Simulation summary

[DFT (PBEsol)] monoclinic Ga4NP2As [Cm], (010)-oriented surface, t_film = 3.7 Å: surface energy = 0.56 J/m²
[DFT (r2SCAN)] monoclinic CaAuBiSe3 [P2_1/m], (100)-oriented surface, t_film = 15.1 Å: ionization potential = 4.91 eV